First-principles data

[rVV10] Br2O6Sb4Sr [I4/mmm], +1.5% biaxial strain in the (001) plane: E_strain = 4.277 meV/atom, mean biaxial stress (tension positive) = 2.425 GPa
[SevenNet-0 (machine-learned potential)] Cr2MoTe6 [C2/m] (remark: doubtful: it includes the strain energy of another functional's geometry): formation energy = -0.26 eV atom⁻¹
[r2SCAN] O3SnTi [I4/m]: directional harmonic mean hole mass ⟨1/m_h*⟩⁻¹ = 0.782 m₀
[r2SCAN+rVV10] HfMoTe6V [P3m1]: magnetization M = 0.16 μ_B/atom
[EAM (force field)] Ag4CoCu3 [P3m1], +0.75% biaxial strain in the (10-10) plane: E_strain = 0.806 meV/atom, mean biaxial stress (tension positive) = 1.161 GPa
[PBEsol] Pb2STe [C2/m] (remark: doubtful: it relaxed to a cell whose proportions differ from the given one's by over 8%): formation energy = -0.44 eV atom⁻¹
[PBEsol] STe3Zn4 [R3m]: CBM effective mass = 0.11 m₀
[PBEsol] AgAuCo4Zr6 [I4/mmm], +0.5% uniaxial strain along [001]: volume per atom = 16.7 Å^3/atom